Simulation summary

When F substituting for O (F_O) in BaSrHfNbO6 (F-43m) (1 in 24) is calculated with HSE06 (remark: doubtful: it includes the strain energy of another functional's geometry), the substitution energy E_sub is 1.2 eV.
When Y8RuCu2 (C2/m) is calculated with GGA-PBEsol, the volume is 25 A^3/atom.
We ran GGA-PBEsol on ZrNb3Al2C2 (P3m1) and found that its enthalpy of formation is -0.6 eV/atom.
When a neutral vacant As site (Va_As) (site 1 of 3) in Sr2MgCu3As4 (P-4m2) (40-atom cell, from the pure elements) is calculated with optB88-vdW (remark: doubtful: it includes the strain energy of another functional's geometry), the formation energy E_f is 0.6 eV.